formula  symmetry  system  functional  remark  result
ZrB$_{2}$  P6/mmm  AlB2-type structure, in shear on (11-20) along [0001], other stresses relaxed  r2SCAN  -  minimum eigenvalue of the acoustic tensor at 14% shear strain 128.8 GPa; minimum eigenvalue of the acoustic tensor at 21% shear strain 88.6 GPa
substitutional Sb impurity at a lattice site 3.7 Å beneath the (100) surface of Rh  -  -  RPBE on rescaled rev-vdW-DF2 geometries  the same calculation in rev-vdW-DF2 missed its lab check on pure metals  substitution energy of Sb for Rh (Sb referenced to gas-phase SbH$_{3}$ minus 3/2 H$_{2}$, Rh to solid Rh) -1.32 eV